Calculated properties

Formula, Symmetry, Theory, Theoretical Eg (direct) [eV]
MgCrO4, Pnma, HSE06, 4.09